| Compound | Symmetry | Case | Method | Remark | Result |
|---|---|---|---|---|---|
| Y5Co2Si | Fmmm | Ca substituting for Y (5-fold site), 1 in 20 | HSEsol | - | density of electronic states g(E) within roughly 0.4 eV on either side of the Fermi level 0.658 states/eV per atom |
| CrFeIr2 | Pmm2 | Mn substituting for Cr, 1 in 8 | PBEsol | doubtful | density of electronic states g(E) within roughly 0.4 eV on either side of the Fermi level 0.887 states/eV per atom; electron spin polarization in an energy window around EF 1.35 %; total spin magnetic moment of the cell 2.464 μ_B; highest spin magnetic moment among all atomic sites 1.714 μ_B |
| rhombohedral ordered GeS₀.₅Te₀.₅(11-20) surface | R3m, No. 160 | 6.0 Å film | revTPSS | doubtful: it includes the strain energy of another functional's geometry | surface energy 0.3 J/m2 |
| CuCoS2 | R-3m | (11-20) surface, 8.3 Å film | HSE06 | - | calculated minimum vertical band gap 1.470 eV |